DFT results

[r²SCAN+rVV10] CsCl-type NdZn(111)/hexagonal Co(0001) stack: work of separation (WoS) = 3.15 J/m^2, minimum atom–atom distance between film and substrate = 2.48 Å, ΔΦ (NdZn relative to Co) = -1.08 eV
[r²SCAN+rVV10] monoclinic Nb2Se(001)/cubic InP(110) stack (remark: this method failed a lab check: work of separation): work of separation (WoS) = 0.74 J/m^2
[r²SCAN+rVV10] cubic SrMnO3(100)/rock-salt LuN(100) stack: work of separation (WoS) = 1.82 J/m^2, minimum atom–atom distance between film and substrate = 1.98 Å, interfacial dipole energy = 2.98 eV
[r²SCAN+rVV10] V(110)/YF3(001) (β-YF3 structure) interface (remark: this method failed a lab check: a work of adhesion's change between two substrates): interfacial cleavage energy = 1.13 J/m^2, adhesion energy W_ad (capped at twice the metal's surface energy) = 1.13 J/m^2, wetting angle = 128 degrees